Simulation summary

ZrTiSi2, (100) slab, thickness ≈ 8 Å, indices referred to the ordered cell, Ni substituted for the outermost Ti by WC → electronic density of states near the Fermi level (within about 0.2 eV) 0.545 states/eV per atom
PbTiTe3 (space group #160) by rev-vdW-DF2 → electronic density of states near the Fermi level (within about 0.2 eV) 0.571 states/eV per atom
ZrS, (10-10) film, about 12 Å thick by GGA-PBEsol → lattice constant a 3.359 angstrom, unit cell dimension b 7.002 angstrom, average distance from each atom to its closest neighbor 2.559 angstrom, thickness d from the bottommost to the topmost atom 10.73 angstrom
(11-20) GeSiC2 surface (space group #160), slab thickness 4.7 Å, H-passivated by HSE06@PBE → E_vac − E_CBM 1.81 eV